Computed values

Within r2SCAN, rhombohedral V3Fe5 (R32) (on the lattice of Mn3Fe5) (remark: doubtful: two programs disagree under PBEsol) is found to have a spin polarisation near the Fermi level of -15.05 % and a largest atomic spin magnetic moment of 2.619 Bohr magnetons.
ZnLuNO (Pmma) was studied in HSE06, where its theoretical smallest direct gap equals 2.302 eV.
Within optB86b-vdW, BaCa2LaNi (P4/mmm) is found to have a theoretical band gap of 0.00 eV.
Within PBEsol, rhombohedral CdIn2SnO6 (R3) (-1.5% uniaxial strain along [1-100]) is found to have an E_strained − E_unstrained of 1.536 meV per atom and a uniaxial stress (tension positive) of -2.541 GPa.
rhombohedral Na2SnTeO6 (R3) was studied in r2SCAN, where its lowest q = 0 optical phonon frequency ν_opt (minus sign if imaginary) equals 145.7 cm⁻¹, its orientationally averaged electronic relative permittivity ε_r,∞ equals 3.094, its static refractive index n(0) averaged over directions equals 1.759 and its extraordinary minus ordinary refractive index equals -0.198.
Within SevenNet-l3i5 (machine-learned potential), hexagonal YAuSn (P63mc) (remark: without LO-TO splitting) is found to have a highest-frequency Γ mode without LO–TO splitting of 148 cm⁻¹.
orthorhombic MgRuO4 (Pnc2) (+1.6% biaxial strain in the (001) plane, other dimensions held) was studied in LDA, where its electronic density of states near the Fermi level (within about 0.4 eV) equals 0.613 states/eV per atom, its E_strained − E_unstrained equals 4.978 meV per atom and its mean in-plane stress σ_∥ (positive = tensile) equals 5.490 GPa.
NbPt (Pmma) was studied in PET-OMAD-S (machine-learned potential), where its average volume per atom equals 15.9 Å³/atom.
Within r2SCAN+D3(BJ), monoclinic C2H3CuClN (P21/m) is found to have an average Cu-site bond length (first coordination sphere) of 1.805 angstrom.
Within LDA, rhombohedral CuCdZn5Se7 (R3m) is found to have a theoretical band gap of 0.00 eV.
cubic MgLaCuZn (F-43m) (on the lattice of MgScCuZn) was studied in LDA, where its electronic density of states near the Fermi level (within about 0.2 eV) equals 0.350 states/eV per atom and its average v_F equals 4.964 10⁵ m/s.
Within r2SCAN, orthorhombic SiCN2 (Pmn21) is found to have an average volume per atom of 8.9 Å³/atom.
Within r2SCAN, rhombohedral NiWF6 (R-3) is found to have an average volume per atom of 12.7 Å³/atom.
Within r2SCAN+rVV10, tetragonal ScZnIn2 (P4/mmm) is found to have an electronic density of states near the Fermi level (within about 0.2 eV) of 0.305 states/eV per atom and an average v_F of 8.402 10⁵ m/s.
Within rev-vdW-DF2+U, rhombohedral KLu2FeO6 (R-3) is found to have a largest atomic spin magnetic moment of 3.074 Bohr magnetons.
Within PBEsol, monoclinic ordered Cs0.2K0.8H (C2/m) is found to have a Θ_D (elastic) of 249.6 K.
Within r2SCAN, rocksalt titanium nitride (+1.5% biaxial strain in the (001) plane) is found to have an ab-plane electron-phonon resistivity at 300 K of 21.52 micro-ohm cm, a c-axis resistivity due to electron-phonon scattering at 300 K of 16.25 micro-ohm cm, a λ_ep of 0.841 and an electron mean free path (EMFP) at 300 K of 3.282 nm. In experiments on unstrained TiN (Fm-3m), the resistivity is 21.7 μΩ cm (bulk). In experiments on unstrained TiN (rock-salt, Fm-3m), the resistivity is 25 μΩ cm.
Within SCAN+rVV10, tetragonal Ti4PtLi (P4/mmm) (-1.6% biaxial strain in the (110) plane) is found to have an electronic density of states near the Fermi level (within about 0.2 eV) of 0.539 states/eV per atom.
tetragonal ordered Sc0.875Ga0.125N (I4/mmm) was studied in mBJ, where its theoretical smallest direct gap equals 1.165 eV.
Within PBEsol, cubic Ca4Ru (Pm-3m) is found to have an average volume per atom of 33.1 Å³/atom.
Within HSEsol, tetragonal SrCo2Ge2 (I4/mmm) is found to have an electronic density of states near the Fermi level (within about 0.2 eV) of 0.207 states/eV per atom.
monoclinic Mg2HgSeTe2 (Cm) was studied in AM05 (remark: doubtful: it includes the strain energy of another functional's geometry), where its enthalpy of formation equals -0.68 eV atom⁻¹.
Within LDA, TiW3 (P4/nmm) is found to have a theoretical band gap of 0.00 eV.
Within GLLB-SC, tetragonal LiPN2 (I-42d) is found to have a hole effective mass m_h* harmonically averaged over directions of 1.340 m₀.
Within PET-MAD-S 1.6 (machine-learned potential), LiMgPtAs (F-43m) is found to have an average volume per atom of 15.2 Å³/atom.
Ti2WNi (P4/mmm) was studied in HSE06, where its theoretical band gap equals 0.00 eV.
MgGa2Te4 (P-42m) was studied in LDA (VWN), where its theoretical smallest direct gap equals 0.561 eV.
Ca2CuIn (P4/mmm) was studied in PBEsol (remark: doubtful), where its average v_F equals 4.670 10⁵ m/s.
tetragonal MgIr2Ga (P4/mmm) (+1.5% biaxial strain in the (100) plane, other dimensions held) was studied in PBEsol, where its electronic density of states near the Fermi level (within about 0.2 eV) equals 0.311 states/eV per atom, its average v_F equals 7.965 10⁵ m/s, its E_strained − E_unstrained equals 9.014 meV per atom and its mean in-plane stress σ_∥ (positive = tensile) equals 6.648 GPa.
orthorhombic HgSnAsSb (I212121) was studied in r2SCAN, where its lowest q = 0 optical phonon frequency ν_opt (minus sign if imaginary) equals 13.41 cm⁻¹.
Within r2SCAN, SnSi7 (Amm2) is found to have a theoretical band gap of 0.39 eV.
BeCdZn2S4 (R3m) (-3% biaxial strain in the (0001) plane) was studied in PBEsol, where its lowest q = 0 optical phonon frequency ν_opt (minus sign if imaginary) equals 39.04 cm⁻¹, its orientationally averaged electronic relative permittivity ε_r,∞ equals 6.155 and its static refractive index n(0) averaged over directions equals 2.481.